First-principles data

| formula | symmetry | system | method | onset of the high-absorption region (α ≥ 10/μm) [eV] | R at 589 nm [%] | real refractive index (589 nm) | extinction coefficient κ (λ = 589 nm) | real refractive index (193 nm) | extinction coefficient κ (λ = 193 nm) |
|---|---|---|---|---|---|---|---|---|---|
| orthorhombic SiS2 | Ibam | - | TASK | 5.600 | 10.45 | 1.956 | 0.000 | 2.650 | 0.265 |
| Bi2InO4F | C2/m | -0.8% biaxial strain in the (001) plane | DFT-HSE06 | 4.421 | 15.85 | 2.323 | 0.000 | 2.443 | 1.431 |